| formula | symmetry | case | method | remark | result |
|---|---|---|---|---|---|
| AgTa3W4 | Pm | +1% uniaxial strain parallel to [010] | EAM (force field) | - | energy relative to the unstrained cell 1.485 meV/atom; uniaxial stress, positive in tension 2.787 GPa |
| BiSbSe3 | - | sheet, +4% biaxial strain in its plane | GGA-PBEsol | - | ionization energy 5.84 eV |
| LiMg7 | P-6m2 | under biaxial strain of +1% in the (0001) plane | CHGNet 0.3.0 (machine-learned potential) | - | volume 22.8 Å³/atom |
| CdMnO2 | R-3m | under biaxial strain of +0.75% in the (0001) plane | revPBE | not the ground state | theoretical band gap 0.00 eV |